Calculated properties

## Ir (iridium) [Fm-3m], decohesion at a (111) layer of lanthanum atoms substituting for iridium, 3.91 La per nm² or 1 per 4 primitive cells of the plane, neutral cell, cut between atomic planes 2.22 Å apart
PBEsol on rescaled r2SCAN geometries results
remark: the same calculation in r2SCAN missed its lab check; may be of another magnetic state
change in relaxed work of separation per La atom (bulk-to-surface segregation energy, negative if embrittling): -3.99 eV
relative change in relaxed work of separation with respect to the pure crystal: -47.2 %

## aqueous W–N bond cleavage by HF and H3O⁺ in the WO2(OH)-NHWO2OH cluster model of an oxidized tungsten nitride surface, 3 further explicit waters, etchant at 1 mol/L, its parts already together, an alternative to the lowest path found, a path on which the metal first binds the new group
ωB97M-V/SMD//B3LYP-D4 results
remark: this method missed its lab check; the metal has fewer neighbors than in many solids, so may react far more easily than its film; the metal may hold too few waters; ωB97M-V's barriers on metals are below measured ones; forms with a further bridge, which can be much lower, were left out
ΔG‡(25 °C, largest rise from reactants or any earlier minimum): 30.9 kJ mol⁻¹

## zircon-type ZrSiO4, N-for-O substitution paired with a N-for-O substitution, charge -1, spin 1/2, about C1 symmetry, nucleus: Zr with 7 O at 2.13 to 2.30 Å and 1 N at 2.16 Å, 2.16 Å from the atom with the most spin
PBEsol on HSE06 geometries results
remark: this charge is never the stable one
Voronoi spin population of the atom: 0.005 electrons

## amorphous In2O3 (a-In2O3), O atom (of a hydroxyl; neighbours In at 2.10 Å (which has 6 O), In at 2.27 Å (6 O), In at 2.48 Å (7 O); H at 0.973 Å; 0.97 Å from the defect) at interstitial H (charge +1; as a hydroxyl; nearest metals In at 2.4 Å, In at 2.4 Å, In at 2.5 Å, In at 2.7 Å and In at 3.5 Å), 1 eV broadening, energy scale calibrated to ZnO's measured peak
r2SCAN with a full core hole results
remark: such values missed their lab check; a learned potential made the glass; the structure isn't a minimum in HSE06
onset energy of the oxygen K-edge NEXAFS spectrum at the 0.25 Mb level: 533.56 eV
E_centroid (O K-edge XAS, 528–548 eV): 538.97 eV
oxygen K-edge absorption peak energy (1st of 2 peaks): 535.7 eV
energy of the 2nd of 2 peaks in the O K-edge XANES: 539.7 eV

## single Nb adatom at a close-packed step on Nb(110)
r2SCAN+rVV10 results
remark: this method missed its lab check on barriers; the slab's magnetism may be an artefact
upper-terrace diffusion barrier (hopping): 0.242 eV
hop barrier for an adatom attached at the step's foot, moving along the step: 0.353 eV
activation energy for step descent via the exchange mechanism, starting at the upper edge: 0.250 eV
Ehrlich–Schwöbel barrier via atomic exchange (saddle-point energy at the step minus that on the terrace): -0.133 eV

## α-cristobalite SiO2(101) with 4.9 single silanols per nm², reaction Zn-O-H* + AlMe3 → Zn-O-AlMe2* + CH4 (next cycle's ligand exchange; following O-H* + ZnMe2 → O-ZnMe* + CH4 and then O-ZnMe* + H2O → O-Zn(OH)* + CH4; the grafted Zn is bonded to one O and one OH of the surface), 1.63 nm² cell
rev-vdW-DF2//r2SCAN+rVV10 results
remark: not checked against measurements
E(pre-reaction complex) − E(surface) − E(gas-phase reactant): -1.65 eV
ΔE_rxn (separated reactants → separated products): -2.01 eV
relative energy of the adsorbed product state before desorption (separated reactants = 0): -1.90 eV

## the reaction Cu(P(CH3)3)Cp(g) + 1/2 CH3CH(CH3)OH(g) → Cu(s) + CpH(g) + P(CH3)3(g) + 1/2 CH3C(CH3)O(g)
CCSD(T) with measured sublimation enthalpies results
enthalpy change of the reaction at 298 K: 0.57 eV

## Rh(111) (clean), band of the wag of CH2 bonded to C and Rh (mixed with the rock of CH3 bonded to C; one mode per cell) at the reacting site after the step ZnEt2 → ZnEt* + Et*, 1.0 nm² cell
rev-vdW-DF2 results
remark: such values missed their lab check in r2SCAN+rVV10; the product may have lower forms
band position (harmonic approximation): 1084 cm-1